Computed values

V4N2PAs (P-6m2) | PET-OMat-S (machine-learned potential) | shear modulus (Hill average): 82.12 GPa | Young's modulus (Hill average): 216.5 GPa | elastic constant C11: 278.3 GPa | elastic constant C12: 135.8 GPa | elastic constant C13: 171.5 GPa | elastic constant C33: 279.1 GPa
LiZn3Sc8Ni4 (I4/mmm) | PET-OMat-S (machine-learned potential) | shear modulus (Hill average): 36.25 GPa | Young's modulus (Hill average): 93.81 GPa | highest zone-centre vibration of the computed cell: 368.1 cm⁻¹ | energy of mixing from LiSc2Ni and ZnSc2Ni in the P4/mmm structure: -4.124 meV/atom | Poisson's ratio (Hill average): 0.294 | longitudinal speed of sound in a polycrystal: 5.116 km/s
Ir7NiSn4 (C2/m) | SevenNet-l3i5 (machine-learned potential) | shear modulus (Hill average): 50.07 GPa | Young's modulus (Hill average): 138.5 GPa | highest zone-centre vibration of the computed cell: 225.9 cm⁻¹ | Poisson's ratio (Hill average): 0.383 | longitudinal speed of sound in a polycrystal: 4.067 km/s | transverse speed of sound in a polycrystal: 1.772 km/s
B4PAs2Sb (Cm) | PET-MAD-S 1.6 (machine-learned potential) | shear modulus (Hill average): 115.4 GPa | Young's modulus (Hill average): 269.0 GPa | Poisson's ratio (Hill average): 0.166 | Vickers hardness (empirical estimate): 17.43 GPa | longitudinal speed of sound in a polycrystal: 7.529 km/s | transverse speed of sound in a polycrystal: 4.767 km/s
CuGa2PS2 (I-4m2) | DFT-r2SCAN | shear modulus (Hill average): 43.75 GPa | Young's modulus (Hill average): 112.2 GPa | elastic constant C11: 158.2 GPa | elastic constant C12: 35.22 GPa | elastic constant C13: 66.11 GPa | elastic constant C33: 121.7 GPa
ZrIr2Co (C2/m) | PET-OMat-S (machine-learned potential) | shear modulus (Hill average): 133.8 GPa | Young's modulus (Hill average): 337.4 GPa | elastic constant C11: 364.2 GPa | elastic constant C12: 162.2 GPa | elastic constant C13: 177.4 GPa | elastic constant C33: 354.9 GPa
Y2ScGa6 (P6/mmm) | MACE-MPA-0 (machine-learned potential) (remark: doubtful: the cell is unstable against strain in DFT) | shear modulus (Hill average): 40.84 GPa | Young's modulus (Hill average): 101.9 GPa | elastic constant C11: 173.4 GPa | elastic constant C12: 39.17 GPa | elastic constant C13: 59.88 GPa | elastic constant C33: 55.03 GPa
ordered SrCaSi0.75Ge0.25 (I4mm) | DFT-PBEsol | shear modulus (Hill average): 20.30 GPa | Young's modulus (Hill average): 50.86 GPa | highest zone-centre vibration of the computed cell: 252.1 cm⁻¹ | energy of mixing from SrCaGe and SrCaSi in the P4/nmm structure: 0.114 meV/atom | Poisson's ratio (Hill average): 0.253 | longitudinal speed of sound in a polycrystal: 4.487 km/s